Calculated properties

We ran r2SCAN+rVV10 on a loss peak (mostly the O-H stretch of weakly hydrogen-bonded OH bonded to Si; the higher in wavenumber of 2 such) in the infrared difference spectrum (after less before, reacting groups only, field normal to the surface, 20 cm-1 line width) of the step O-H* + Ir(MeCp)(chd) → O-Ir(chd)* + MeCpH (chd = 1,3-cyclohexadiene) on α-cristobalite SiO2(101) surface with 4.9 single silanol groups per nm² (cell area 1.6 nm²) (remark: such values missed their lab check in r2SCAN+rVV10; the product may have lower forms) and found that its harmonic vibrational wavenumber ν̃ is 3772 1/cm.

When tetragonal W5Si3 (pentatungsten trisilicide) in I4/mcm (W5Si3-type phase, stretched in the [100] direction under uniaxial stress conditions) is calculated with DFT (r2SCAN), the Cauchy stress at 1% tensile strain is 3.82 GPa, the Cauchy stress at 2.5% tensile strain is 8.89 GPa, the Cauchy stress at 5% tensile strain is 15.5 GPa, the Cauchy stress at 7.5% tensile strain is 20.0 GPa, the Cauchy stress at 10% tensile strain is 22.4 GPa and the Cauchy stress at 12.5% tensile strain is 23.5 GPa.

We ran r2SCAN molecular dynamics on the recoil ejection of AlF from the surface of F-modified Al(110) (13.3 F nm⁻² added to the bare surface) (whole AlF group kicked away from the surface along its normal, ligands shared with neighbours included, 1 Al-Al, 5 Al-F and 1 F-Al surface bonds, Al 2.37 Å below the topmost atom, 0.90 nm² slab cell at 0 K, single trajectory, 12.36 eV recoil) and found that its highest force resisting detachment of AlF from the surface is 6.95 eV/Å, its Δz of AlF at F_max is 0.71 angstrom, its angle of departure from the surface normal as the recoiling AlF comes clear is 23 degrees, its surface-parallel component of the AlF translational energy at escape is 0.13 eV, its ro-vibrational KE of AlF upon detachment from the surface is 0.07 eV and its kinetic energy Ek of the slab as the AlF comes free of the surface is 2.75 eV.

We ran DFT (r2SCAN) on interstitial H at the (11-21) twin boundary in WC-type TaN (one solute atom per 0.66 nm²) (remark: not checked against measurements) and found that its segregation energy for the energetically preferred site, interstitial solute in bulk TaN as reference (negative = stable segregation) is -0.16 eV.

We ran r2SCAN+rVV10//rev-vdW-DF2 on the reaction Hf(NH2)Cp2Cl* → Hf(NH2)Cp2* + Cl* on Hf/N-terminated HfN(100) (remark: this method puts whole depositions too far uphill) and found that its reaction energy at infinite separation of the adsorbed species is -0.02 eV.

When an Al-for-Si substitution next to a Ti-for-Hf substitution (Al_Si–Ti_Hf) in hafnon (hafnium silicate) (charge state 0, total spin 1/2, point group approx. Cs) is calculated with hybrid DFT (HSE06), the total aluminum spin population is 0.00 electrons, the total hafnium spin population is -0.01 electrons, the total oxygen spin population is 1.04 electrons, the total silicon spin population is 0.00 electrons and the total titanium spin population is -0.02 electrons.

We ran DFT (r2SCAN) on an In atom (bonded to 5 O; to 6 O without the defect; 2.72 Å from the defect) at interstitial H (charge -1; as H on metal; nearest metals In at 1.8 Å, Ga at 1.9 Å, Ga at 2.6 Å, In at 2.7 Å and Ga at 3.2 Å) in amorphous indium-gallium oxide (1:2 In:Ga) (remark: such values missed their lab check, which had only other elements; a learned potential made the glass; usually not the lowest form at this charge) and found that its QCC C_Q for In-115 is 261 MHz and its EFG tensor asymmetry is 0.60.

We ran DFT-PBEsol on TiO2 in the rutile structure with Ti partially replaced by Ga and W (2 and 1, respectively, in 16 formula units) (lowest-energy arrangement found, fully relaxed cell, space group Fmm2, ideal rutile cell axes a ≤ b, monodomain at 0 K, strain held fixed) (remark: the same calculation in r2SCAN+rVV10 missed its lab check; a very soft mode makes the permittivity uncertain along one axis; functionals disagree over twofold along one direction; the cell is polar, so this may be a frozen ferroelectric's response; undoped rutile TiO2 comes out much too soft) and found that its average total (electronic + ionic) dielectric constant is 570, its static relative permittivity along the a axis is 630, its static dielectric tensor component εbb is 630 and its c-axis static κ is 435.